amorphous In-Ga-Zn oxide (In:Ga:Zn = 5:1:6), Zn atom (neighbours O at 1.88, 1.94 and 1.96 Å; nearest metal Zn at 2.86 Å; 1.74 Å from the defect) at an O vacancy with one H 4.0 Å away (charge 0; as H on metal; the missing O was bonded to 4 Zn; the metals nearest to the vacant site are Zn at 1.7 Å, Zn at 1.9 Å, Zn at 2.0 Å, In at 2.5 Å and Zn at 3.2 Å) / r²SCAN (remark: not checked against measurements; a learned potential made the glass; it may ionize in a larger cell; the isotropic part lacks core polarization; this form is never the stable one in HSE06) / a_iso(⁶⁷Zn): 125 MHz / ⁶⁷Zn hyperfine tensor eigenvalue closest to zero: 116 MHz / principal ⁶⁷Zn hyperfine coupling constant of intermediate magnitude: 119 MHz / largest-magnitude ⁶⁷Zn A-tensor principal component: 139 MHz
Co(s) in P63/mmc, etch reaction Co(s) + 2 HCOOH(g) → Co(HCOO)2(g) + H2(g) / r2SCAN+rVV10 / overall energy of reaction per atom etched: 1.28 eV
clean (110) surface of molybdenum, band of the skeletal bend at CH bonded to two C and three Mo (the 3rd highest in wavenumber of 5 such; one mode per cell) at the reacting site after the step Pt(MeCp)Me3 → Pt(MeCp)Me2* + Me*, supercell cross-section 1.1 nm² / GGA-PBEsol (remark: not checked against measurements; other bonds also changed, which the equation doesn't show; the product may have lower forms) / IIR per cell (E ⊥ surface): 0.4 km/mol
α-cristobalite SiO2(101) slab carrying 4.9 OCH3 per nm² of surface, S atom (in C2H5S; bonded to C, and to C of the surface; accepting an H bond from O) of reacted EtSH (split into C3H8S (with CH3 from the slab, with no bond to the surface) and H (on O)), adsorbed at a surface density of 0.61 × 10¹⁴ per cm² / r2SCAN+rVV10 (remark: other products may be lower) / S–C bond length: 1.82 Å / interatomic distance of the S-C bond (adsorbate to substrate): 1.80 Å / accepted H-bond length (H···acceptor, O donor): 2.12 Å / z coordinate relative to the highest non-hydrogen atom of the slab without adsorbate: 1.3 Å